Simulation summary

Within LAK on r2SCAN geometries, an O atom (bonded to 2 In, 1 Ga and 1 Zn; 3.70 Å from the defect) at an O vacancy (charge 0; the missing O was bonded to 2 In and 1 Zn; nearest metals In at 1.8 Å, In at 1.8 Å, Zn at 2.9 Å, Zn at 3.4 Å and Ga at 3.6 Å) in amorphous-phase InGaZnO₄ (remark: such values missed their lab check; a learned potential made the glass) is found to have a C_Q(¹⁷O) of -1.09 MHz. Within r2SCAN meta-GGA, an O atom (bonded to 2 In and 2 Ga; 2.74 Å from the defect) at interstitial H (charge -1; as H on metal; nearest metals In at 1.9 Å, In at 2.3 Å, In at 2.7 Å, In at 3.2 Å and Ga at 3.4 Å) in amorphous In-Ga oxide (In:Ga = 1:1) (remark: such values missed their lab check; a learned potential made the glass; usually not the lowest form at this charge) is found to have a C_Q(¹⁷O) of -2.31 MHz and an electric field gradient asymmetry parameter of 0.42. An O atom (bonded to 2 Ga and 1 Zn; 3.99 Å from the defect) at interstitial H (charge -1; as a hydroxyl; nearest metals Zn at 2.6 Å, In at 2.6 Å, In at 2.7 Å, Ga at 3.0 Å and Ga at 3.1 Å) in amorphous oxide with a metal composition of In:Ga:Zn = 1:3:2 was studied in HSE06 on r2SCAN geometries (remark: such values missed their lab check; a learned potential made the glass; metals trap two of the electrons, and in HSE06 such forms are almost never as stable as charge +1), where its C_Q(¹⁷O) equals 5.79 MHz. An O atom (bonded to 1 In and 2 Ga at 1.83 to 2.19 Å) in amorphous In-Ga-Zn oxide (In:Ga:Zn = 2:2:1) (defect-free, quenched sample 6) was studied in HSE06 on r2SCAN geometries (remark: such values missed their lab check; a learned potential made the glass; the sign means little, as η is near 1), where its C_Q(¹⁷O) equals -2.58 MHz. An O atom (bonded to 3 In and 1 Ga; 2.43 Å from the defect) at an O vacancy (charge +2; the missing O was bonded to 2 In, 1 Ga and 1 Zn; nearest metals Zn at 2.2 Å, Ga at 2.4 Å, In at 2.4 Å, In at 2.6 Å and Zn at 3.5 Å) in amorphous oxide with a metal composition of In:Ga:Zn = 2:1:1 was studied in HSE06 on r2SCAN geometries (remark: such values missed their lab check; a learned potential made the glass), where its C_Q(¹⁷O) equals 4.51 MHz. Within LAK on r2SCAN geometries, an O atom (bonded to 4 In; 3.58 Å from the defect) at an O vacancy holding one H (charge +1; as H on metal; the missing O was bonded to 1 In, 1 Ga and 1 Zn; nearest metals Ga at 2.0 Å, Zn at 2.0 Å, In at 2.2 Å, In at 3.2 Å and In at 3.3 Å) in amorphous oxide with a metal composition of In:Ga:Zn = 4:2:3 (remark: such values missed their lab check; a learned potential made the glass; includes a lasting rearrangement of the glass) is found to have a C_Q(¹⁷O) of 1.73 MHz. An O atom (neighbours Zn at 1.95 Å (which has 4 O), Zn at 2.02 Å (4 O), In at 2.10 Å (6 O), In at 2.19 Å (4 O); 3.03 Å from the defect) at interstitial H (charge -1; as H on metal; nearest metals Zn at 1.7 Å, In at 1.9 Å, Zn at 2.7 Å, Ga at 2.9 Å and Zn at 3.4 Å) in amorphous oxide with a metal composition of In:Ga:Zn = 1:1:2 was studied in r2SCAN meta-GGA (remark: such values missed their lab check; a learned potential made the glass; usually not the lowest form at this charge; includes a lasting rearrangement of the glass), where its C_Q(¹⁷O) equals 2.37 MHz and its electric field gradient asymmetry parameter equals 0.62.